Calculated properties

crystal	space group	functional	volume [Å³/atom]
RuCa2P4	Pbca, No. 61	DFT (r2SCAN)	19.3
AuRbS3	C2/c, No. 15	r2SCAN+rVV10	26.8
VMn3O6	Cmc21, No. 36	r2SCAN+U	11.6
TiAmNaO4	P21/m, No. 11	DFT (r2SCAN)	12.8
CdK2BrCl3	Immm, No. 71	r2SCAN+rVV10	31.1
ZrTeSe	P63mc, No. 186	r2SCAN+rVV10	29.0
C12H12FeO6	P21/c, No. 14	r2SCAN+rVV10	9.3
FeMg14Y	Amm2, No. 38	DFT (r2SCAN)	22.6